DFT results

Q: What does r2SCAN molecular dynamics give for a struck Si lattice atom in disilicon dinitride oxide (sinoite structure, axes c < b < a, bonded to 3 N and 1 O, 200-atom cell at 0 K, recoil about 3° off [-100] and 15° from pointing at a bonded neighbour, passing 0.2 Å from the Si atom 3.1 Å ahead, single trajectory at 27.1 eV)?
A: The distance between the recoiling atom and its original site 36.25 fs into the recoil is 1.16 angstrom, the distance between the recoiling atom and its original site 55.55 fs into the recoil is 1.03 angstrom, the distance between the recoiling atom and its original site 82.85 fs into the recoil is 0.40 angstrom, the distance between the recoiling atom and its original site 124.16 fs into the recoil is 0.62 angstrom, the distance between the recoiling atom and its original site 185.35 fs into the recoil is 1.01 angstrom and the distance between the recoiling atom and its original site 276.58 fs into the recoil is 0.24 angstrom.

Q: What does r2SCAN molecular dynamics give for a struck Ga lattice atom in gallium phosphide in No. 216 (primary knock-on atom with 4 bonds to P, initial kinetic energy 11.9 eV, directed along [0.34 0.92 -1], 49° from head-on with a bonded neighbor, aimed 1.0 Å wide of the Ga atom 3.7 Å ahead, one 144-atom simulation at 0 K)?
A: The distance between the recoiling atom and its original site 6.95 fs into the recoil is 0.40 angstrom, the distance between the recoiling atom and its original site 8.97 fs into the recoil is 0.51 angstrom, the distance between the recoiling atom and its original site 13.13 fs into the recoil is 0.73 angstrom, the distance between the recoiling atom and its original site 17.47 fs into the recoil is 0.95 angstrom, the distance between the recoiling atom and its original site 26.79 fs into the recoil is 1.39 angstrom and the distance between the recoiling atom and its original site 39.83 fs into the recoil is 1.94 angstrom.